Simulation summary

## bare Co(0001), surface Co atom (bonded to 9 Co, and to C of the adsorbate; 0.1 Å above the adsorbate-free surface's top heavy atom; one of 3 alike) beside intact adsorbed CO, coverage 1.19 per nm²
RPBE ΔSCF on r²SCAN+rVV10 geometries results
remark: its calibration, in a metal, may not carry over; about the mean of a spin-split line
Co 2p3/2 binding energy (referenced to the Fermi level, calibrated to one measured line): 778.18 eV